Simulation summary

At the r²SCAN+rVV10 level, the reaction thiophene → C4H3S* + H* (by C-H scission, with the H going to the surface's N) on bare TiN(100) (1.16 nm² cell) (remark: its electronic state is in doubt) shows an interatomic distance across the newly formed H–N bond in the relaxed product of 1.03 Å.